First-principles data

We ran r2SCAN meta-GGA on Sr(OH)I (space group C2/m, no. 12) and found that its electron mass (at 11° from [10−1]) is 0.35 m_e and its electron mass (across that direction) is 0.33 m_e.

When C18H12Cl2N2O (space group P-1) is calculated with r2SCAN+rVV10, the electron mass (at 8° from [111]) is 1.7 m_e, the electron mass (at 24° from [1−11]) is 12 m_e and the electron mass (at 18° from [11−1]) is 23 m_e.

When Li4FeSbPo2O12 (space group P1) is calculated with r2SCAN meta-GGA, the electron mass (at 20° from [01−1]) is 0.61 m_e, the electron mass (at 16° from [1−1−1]) is 0.85 m_e and the electron mass (at 15° from [111]) is 0.90 m_e.

When RaCdOSe (space group P63mc) is calculated with r2SCAN+rVV10, the electron mass (in the ab plane) is 0.17 m_e and the electron mass (along c) is 0.34 m_e.

When Li2GeSiS4 (space group Pmn21, no. 31) is calculated with r2SCAN meta-GGA, the electron mass (along b) is 0.30 m_e, the electron mass (along a) is 0.57 m_e and the electron mass (along c) is 1.1 m_e.

We ran r2SCAN+rVV10 on CdTe (space group Pnma, no. 62) and found that its electron mass (along b) is 0.15 m_e, its electron mass (along c) is 0.16 m_e and its electron mass (along a) is 1.5 m_e. When CdTe (F-43m) is measured, the electron mass is 0.11 m_e (density-of-states) and the electron mass is 0.098 m_e.

When Gd2TeS2 (space group P-3m1, no. 164) is calculated with r2SCAN+rVV10, the electron mass (in the ab plane) is 1.6 m_e and the electron mass (along c) is 1.6 m_e.

When NaLiCeSe3 (space group P21/m, no. 11) is calculated with r2SCAN+rVV10, the electron mass (along b) is 33 m_e.

We ran r2SCAN meta-GGA on AgMgAlF6 (space group P-31c, no. 163) and found that its electron mass (in the ab plane) is 0.62 m_e and its electron mass (along c) is 0.58 m_e.

We ran r2SCAN meta-GGA on K2TcF6 (space group P-3m1, no. 164) and found that its electron mass (in the ab plane) is 20 m_e.

When TiVO4 (space group C2, no. 5) is calculated with r2SCAN+U, the electron mass (along c) is 1.4 m_e, the electron mass (along b) is 1.7 m_e and the electron mass (normal to the bc plane) is 7.4 m_e.

When Li8CoN3 (space group C2/m, no. 12) is calculated with r2SCAN meta-GGA, the electron mass (along b) is 0.17 m_e, the electron mass (at 9° from a) is 0.37 m_e and the electron mass (at 9° from the normal to the ab plane) is 0.40 m_e.

We ran r2SCAN+rVV10 on K2Cu2GeBr6 (space group C2/m) and found that its electron mass (along b) is 0.32 m_e, its electron mass (at 11° from c) is 0.39 m_e and its electron mass (at 11° from the normal to the bc plane) is 0.80 m_e.

When YPuNBr3 (space group C2/m) is calculated with r2SCAN+rVV10, the electron mass (along b) is 1.9 m_e, the electron mass (at 14° from a) is 2.1 m_e and the electron mass (at 14° from the normal to the ab plane) is 5.6 m_e.

We ran r2SCAN meta-GGA on AgCu2InF8 (space group I-4, no. 82) and found that its electron mass (in the ab plane) is 7.9 m_e and its electron mass (along c) is 28 m_e.

When AlVTe2O8 (space group P21/c, no. 14) is calculated with r2SCAN+rVV10, the electron mass (along a) is 1.5 m_e and the electron mass (along b) is 3.1 m_e.

When low-temperature La2WO6 is calculated with r2SCAN meta-GGA, the electron mass (along a) is 7.7 m_e, the electron mass (along c) is 14 m_e and the electron mass (along b) is 22 m_e.

When C12H8Cl4N2 (space group C2/c, no. 15) is calculated with r2SCAN+rVV10, the electron mass (along b) is 4.6 m_e, the electron mass (at 16° from the normal to the bc plane) is 6.5 m_e and the electron mass (at 16° from c) is 23 m_e.

When CaMg14FeO16 (space group Pmmm, no. 47) is calculated with r2SCAN+U, the electron mass (along c) is 0.37 m_e, the electron mass (along a) is 0.37 m_e and the electron mass (along b) is 0.39 m_e.

When K2NaFeH6 (space group C2/c, no. 15) is calculated with r2SCAN meta-GGA, the electron mass (at 6° from a) is 10 m_e and the electron mass (across that direction) is 6.5 m_e.

We ran r2SCAN+U+rVV10 on CsMoCl6 (space group R3m, no. 160) and found that its electron mass (in the ab plane) is 5.7 m_e and its electron mass (along c) is 4.2 m_e.

We ran r2SCAN+rVV10 on PbBi2Se2S2 (space group R-3m, no. 166) and found that its electron mass (in the ab plane) is 0.16 m_e and its electron mass (along c) is 0.59 m_e.

When Y3CrO6 (space group R-3, no. 148) is calculated with r2SCAN+U, the electron mass (in the ab plane) is 6.9 m_e and the electron mass (along c) is 5.1 m_e.

When LiCm2RuO6 (space group P21/c) is calculated with r2SCAN meta-GGA, the electron mass (along b) is 1.5 m_e, the electron mass (at 4° from the normal to the ab plane) is 2.0 m_e and the electron mass (at 4° from a) is 2.6 m_e.